First-principles data

Ge5Si in P3m1, +0.8% uniaxial strain parallel to [0001] by PET-OMat-S (machine-learned potential) => volume per atom 23.4 Å³/atom
CuAl2Se3I in Cm, under an applied pressure of 2 GPa by HSE06 hybrid DFT => calculated Eg 2.47 eV
Zn3In2Te2 in R-3m by SevenNet-0 (machine-learned potential) (remark: doubtful: it relaxed to a cell whose proportions differ from the given one's by over 8%) => elastic stiffness constant C44 7.64 GPa, Poisson's ratio (Hill) 0.427, longitudinal sound speed in the polycrystalline material 2.317 km s⁻¹, S-wave velocity of the polycrystalline material 0.825 km s⁻¹, ΘD (elastic) 93.91 K
Ir2Ni in P-3m1, +1% uniaxial strain parallel to [11-20] by MACE-MPA-0 (machine-learned potential) => minimum optical phonon frequency ω_min at the Γ point (imaginary modes negative) 88.48 cm-1
Au3Al in Immm by OFR2 => N(E) within ~0.2 eV of EF 0.222 states/eV per atom, avg. Fermi velocity vF 9.804 10⁵ m/s
LiCuSc2Se4 in I-42m by SevenNet-0 (machine-learned potential) => ΔHf -1.21 eV atom⁻¹
ZrS3 in P21/m by r²SCAN+rVV10 => calculated minimum direct energy gap 1.538 eV [experiment: smallest direct gap = 2.57 eV (ZrSe3 type, single crystal, E perpendicular to b, optical absorption)]
AgCuCdSiTe4 in I-4, (110) plane strained biaxially by +1% by HSE06 hybrid DFT => calculated Eg 1.09 eV